An O atom (bonded to 3 In; 3.60 Å from the defect) at interstitial H (charge -1; as a hydroxyl; nearest metals Zn at 2.4 Å, In at 2.5 Å, Zn at 2.5 Å, Zn at 2.9 Å and Ga at 3.1 Å) in amorphous InGaZnO4 of low density (4.75 g/cm³) was studied in HSE06 on r2SCAN geometries (remark: such values missed their lab check; a learned potential made the glass; metals trap two of the electrons, and in HSE06 such forms are almost never as stable as charge +1), where its quadrupole coupling C_Q of ¹⁷O equals 6.23 MHz.